DFT results

Task: estimate the LAK result for monoclinic Ag<sub>2</sub>Au<sub>2</sub>SnPbO<sub>4</sub> (C2) (remark: doubtful: it includes the strain energy of another functional's geometry).
Answer: mixing enthalpy with respect to C2/c AgAuPbO<sub>2</sub> and C2/c AgAuSnO<sub>2</sub> -3.983 meV atom⁻¹